DFT results

- ZnLaPO (space group No. 186): DFT (r2SCAN) magnetic moment per atom 0.00 μB/atom
- TlHBr2 (space group No. 140): r²SCAN+rVV10 heat of formation -0.62 eV per atom
- RbInAl2Te4 (space group I422): r²SCAN+rVV10 calculated E_gap 2.35 eV
- BeSiN2 (space group No. 26): DFT (r2SCAN) electron density-of-states effective mass 0.77 m0, m*e along the lightest axis 0.35 m0, heaviest principal electron mass 0.60 m0, energy separation to the next conduction band at the CBM 2.85 eV, hole density-of-states effective mass 3.08 m0, hole effective mass in the lightest direction 0.88 m0